Calculated properties

Formula, Space group, Method, Result, lab value
Ba2MoO5, Pnma, r2SCAN meta-GGA, ρ 6.12 g/cc; energy above the lowest-energy combination of other phases -31 meV per atom; cohesive energy per atom 5.81 eV per atom, -
Mn2VO4, P41, r²SCAN+U, ρ 4.69 g/cc; energy above the lowest-energy combination of other phases 14 meV per atom, -
ZrMnGe, P-62m, r2SCAN meta-GGA, ρ 7.05 g/cc; cohesive energy per atom 4.98 eV per atom; density of states at the Fermi level 0.342 per eV per atom, -
Ag3PS4, Pmn21, r2SCAN meta-GGA, ρ 4.67 g/cc; energy above the lowest-energy combination of other phases -21 meV per atom; cohesive energy per atom 3.24 eV per atom, -
half-Heusler MgCuBi, -, DFT (PBE), ρ 7.39 g/cc; energy above the lowest-energy combination of other phases 8 meV per atom; cohesive energy per atom 2.64 eV per atom; density of states at the Fermi level 0.20 per eV per atom, -
SiIF5, Cm, r²SCAN+D4, ρ 3.11 g/cc; energy above the lowest-energy combination of other phases 130 meV per atom, -
Sr(IO3)2, P-3, r²SCAN+rVV10, ρ 5.07 g/cc; energy above the lowest-energy combination of other phases 45 meV per atom; cohesive energy per atom 3.59 eV per atom, Sr(IO3)2 (P-1): density 5.045 g/cm³ (288 K)
MnPtO3, R-3, r2SCAN meta-GGA, ρ 8.74 g/cc; energy above the lowest-energy combination of other phases 238 meV per atom; cohesive energy per atom 4.65 eV per atom, -